[MACE-MPA-0 (machine-learned potential)] ordered YIn1.5Al1.5N4 (P-4), neutral vacancy on the aluminum sublattice (V_Al) (site 1 of 2), 32-atom cell, from the pure elements: formation enthalpy = 7.56 eV